Computed values

| Crystal | Space group | Method | Remark | Mixing enthalpy with respect to C2/m Sc₃InN₄ and C2/m Sc₃AlN₄ [meV atom⁻¹] |
|---|---|---|---|---|
| Sc₆AlInN₈ | Cm | PBE | doubtful: it includes the strain energy of another functional's geometry | -0.015 |